Calculated properties

Q: What does DFT (r2SCAN) give for KBaGdWO6 [F-43m, No. 216] (remark: the magnetic order is undecided)?
A: The maximum atomic magnetic moment μ_max is 6.84 μ_B, the J_s is 0.55 T and the E(lowest non-FM order) − E(FM) is 0.0 meV per magnetic atom.